Formula & System & Theory & Remark & Core-level Ti 2p binding-energy shift (relative to the same atom without the defect) [eV] \\
\hline
(010)-oriented monoclinic HfO$_{2}$ between two (001)-oriented TiN electrodes with O added at an areal density of 3.7 nm⁻² & Ti atom (bonded to 1 O at 1.92 Å, 4 N at 1.94 to 2.13 Å and 1 F at 2.33 Å; bonded to the added F; in the electrode's outer plane) at F on N's site (in the electrode's outer plane) in a stack & LAK ΔSCF on r2SCAN geometries & atoms' shifts narrowly missed their lab check; one small model of the interface & -0.20 \\